bare TiN(100) vs. amorphous SiO₂ (4.1 OH nm⁻²), initial uptake of tricarbonyl(trimethylenemethane)ruthenium after the inhibitor butanethiol (100 Pa; a layer with a one-molecule gap in each cell wherever it stays), partial pressure of the precursor: 10 Pa by transition-state theory on r2SCAN+rVV10 (no better than guessing on published processes) (remark: this method missed its lab check on sticking probabilities; first steps on ideal surfaces, not a film's selectivity; one patch of a glass that a learned potential made; the limits are for a further step that takes 1 s or no time; the reference surface relaxed to a lower form; the slab has a lower form; this approach missed its lab check on selectivity; uptake on TiN(100) is rough) → lower limit of log10 of the uptake rate on TiN(100) over that on SiO2 (250 °C) -20.4, lower limit of log10 of the uptake rate on TiN(100) over that on SiO2 (350 °C) -17.2, upper limit of log10 of the uptake rate on TiN(100) over that on SiO2 (250 °C) -18.9, upper limit of log10 of the uptake rate on TiN(100) over that on SiO2 (350 °C) -14.0